DFT results

With r2SCAN+rVV10 on rescaled r2SCAN geometries, we obtain for S trapped at a vacancy of Si in RuSi [Pm-3m] (remark: not checked against measurements; the small cell strains the interstitial, raising its energy) a log₁₀ cv for 50% S trapping at 100 °C (cv in vacancies per host atom) of -61.4, a log₁₀ cv for 50% S trapping at 400 °C (cv in vacancies per host atom) of -34.1 and a log₁₀ cv for 50% S trapping at 800 °C (cv in vacancies per host atom) of -21.4. Calculations on S trapped at a vacancy of Al in NiAl [Pm-3m] with RPBE on rescaled r2SCAN geometries (remark: not checked against measurements; the lone vacancy reconstructs, with one Ni atom moved from its own site to a site of Al) yield a log₁₀ cv for 50% S trapping at 100 °C (cv in vacancies per host atom) of -45.6, a log₁₀ cv for 50% S trapping at 400 °C (cv in vacancies per host atom) of -25.3 and a log₁₀ cv for 50% S trapping at 800 °C (cv in vacancies per host atom) of -16.0. Calculations on S trapped at a vacancy of Ir in IrAl [Pm-3m] with PBEsol on rescaled r2SCAN geometries (remark: not checked against measurements; the real crystal is probably full of vacancies, unlike this ideal one; the small cell strains the interstitial, raising its energy) yield a log₁₀ cv for 50% S trapping at 100 °C (cv in vacancies per host atom) of -50.8, a log₁₀ cv for 50% S trapping at 400 °C (cv in vacancies per host atom) of -28.4 and a log₁₀ cv for 50% S trapping at 800 °C (cv in vacancies per host atom) of -18.1.